DFT results

Task: estimate the r²SCAN result for hexagonal HfC (P6₃/mmc, No. 194).
Answer: surface energy for the energetically favored orientation and termination 2.53 J/m² and electron work function for the energetically most favorable surface orientation and termination 3.31 eV

Task: estimate the r²SCAN result for tetragonal BaZr₄Tc₂RuSn (P4/nmm, No. 129).
Answer: surface energy for the energetically favored orientation and termination 0.21 J/m² and electron work function for the energetically most favorable surface orientation and termination 2.14 eV

Q: What does r²SCAN give for BaSc19As13S7 (Pmmm)?
A: The surface energy for the energetically favored orientation and termination is 0.42 J/m² and the electron work function for the energetically most favorable surface orientation and termination is 2.10 eV.

Task: estimate the r²SCAN result for tetragonal CsSc₆Ir₅PtAl₂Te₂ (P4̄m2, No. 115).
Answer: surface energy for the energetically favored orientation and termination 0.26 J/m² and electron work function for the energetically most favorable surface orientation and termination 1.11 eV

Task: estimate the r²SCAN result for orthorhombic BaFe₃CuAs₃ (Pccm, No. 49).
Answer: surface energy for the energetically favored orientation and termination 0.52 J/m² and electron work function for the energetically most favorable surface orientation and termination 2.31 eV

Q: What does r²SCAN+rVV10 give for rhombohedral CsSc₃Te₄ (R3̄m, No. 166)?
A: The surface energy for the energetically favored orientation and termination is 0.45 J/m² and the electron work function for the energetically most favorable surface orientation and termination is 1.88 eV.

Task: estimate the r²SCAN+rVV10 result for BaHf6N8 (P2/c).
Answer: surface energy for the energetically favored orientation and termination 0.83 J/m²

Task: estimate the GGA-PBEsol result for monoclinic LaAc₂GaN₃ (P2₁, No. 4).
Answer: surface energy for the energetically favored orientation and termination 0.56 J/m² and electron work function for the energetically most favorable surface orientation and termination 1.66 eV

Task: estimate the r²SCAN result for tetragonal BaCu₉Al₄ (I4/mcm, No. 140).
Answer: surface energy for the energetically favored orientation and termination 0.64 J/m² and electron work function for the energetically most favorable surface orientation and termination 2.01 eV

Task: estimate the r²SCAN result for hexagonal Ca₇Pt₃ (P6₃mc, No. 186) (element: Pt).
Answer: surface energy for the energetically favored orientation and termination 0.57 J/m², electron work function for the energetically most favorable surface orientation and termination 2.83 eV and plan-view Pt share of the lowest-surface-energy plane 18 %

Task: estimate the r²SCAN result for tetragonal Sc₄ON₃ (P4/mmm, No. 123).
Answer: surface energy for the energetically favored orientation and termination 1.29 J/m²

Q: What does r²SCAN+rVV10 give for orthorhombic BaLa₇As₆TeS (Pmmm, No. 47)?
A: The surface energy for the energetically favored orientation and termination is 0.52 J/m² and the electron work function for the energetically most favorable surface orientation and termination is 1.32 eV.

Task: estimate the r²SCAN+rVV10 result for orthorhombic La₅As₄Se (Immm, No. 71).
Answer: surface energy for the energetically favored orientation and termination 0.93 J/m² and electron work function for the energetically most favorable surface orientation and termination 3.02 eV

Task: estimate the r²SCAN result for Ba2Y2Sc6In4O3 (I4/mmm).
Answer: surface energy for the energetically favored orientation and termination 0.24 J/m² and electron work function for the energetically most favorable surface orientation and termination 1.68 eV

Q: What does r²SCAN give for Y3AlN (Pm-3m)?
A: The surface energy for the energetically favored orientation and termination is 1.02 J/m² and the electron work function for the energetically most favorable surface orientation and termination is 3.03 eV.

Q: What does r²SCAN give for Y3Si2 (P4/mbm) (element: Si)?
A: The surface energy for the energetically favored orientation and termination is 1.15 J/m², the electron work function for the energetically most favorable surface orientation and termination is 3.26 eV and the plan-view Si share of the lowest-surface-energy plane is 22 %.

Q: What does r²SCAN give for orthorhombic TiRe₄Si (Cmmm, No. 65) (element: Si)?
A: The surface energy for the energetically favored orientation and termination is 2.17 J/m², the electron work function for the energetically most favorable surface orientation and termination is 4.71 eV and the plan-view Si share of the lowest-surface-energy plane is 45 %.

Task: estimate the r²SCAN result for Sc3As (Pnma).
Answer: surface energy for the energetically favored orientation and termination 1.25 J/m²

Task: estimate the r²SCAN result for tetragonal ThSnN (P4/nmm, No. 129).
Answer: surface energy for the energetically favored orientation and termination 0.85 J/m² and electron work function for the energetically most favorable surface orientation and termination 4.65 eV

Task: estimate the r²SCAN result for tetragonal Ra₂Sc₅In₃O₂ (I4/mmm, No. 139).
Answer: surface energy for the energetically favored orientation and termination 0.18 J/m² and electron work function for the energetically most favorable surface orientation and termination 1.88 eV

Q: What does r²SCAN give for Ba2Sc10Mg6Zr14SiC19 (P-3m1)?
A: The surface energy for the energetically favored orientation and termination is 0.50 J/m² and the electron work function for the energetically most favorable surface orientation and termination is 2.36 eV.

Q: What does r²SCAN give for tetragonal CsPdCu₄AuP₂ (P4/mmm, No. 123)?
A: The surface energy for the energetically favored orientation and termination is 0.31 J/m² and the electron work function for the energetically most favorable surface orientation and termination is 1.09 eV.

Q: What does r²SCAN give for monoclinic Ta₂Se₃ (P2₁/m, No. 11)?
A: The surface energy for the energetically favored orientation and termination is 0.13 J/m² and the electron work function for the energetically most favorable surface orientation and termination is 4.58 eV.

Task: estimate the r²SCAN result for orthorhombic BaSc₄Ru₄ (Pmmn, No. 59).
Answer: surface energy for the energetically favored orientation and termination 0.01 J/m² and electron work function for the energetically most favorable surface orientation and termination 2.49 eV